crystal & case & method & remark & ε̄_d(min) − E$_V$ of the Mn d level in the conduction band, minority spin [eV] & minimum energy of the minority-spin Mn d band within the conduction band, measured from the valence-band edge [eV] & top of the minority-spin Mn d level in the conduction band above the valence band edge [eV] & electron filling of the minority-spin manganese d level within the conduction band [%] & minority-spin Mn d conduction-band level weight on Mn [%] \\
\hline
InP (F-43m) with Mn on 3.12% of the In sites (6.1×10²⁰ cm⁻³) & periodic array of neutral dopants, at the undoped r2SCAN+rVV10 lattice, site symmetry -43m, no spin-orbit coupling & LAK on r2SCAN geometries & not checked against measurements & 2.35 & 2.17 & 2.54 & 0.0 & 57 \\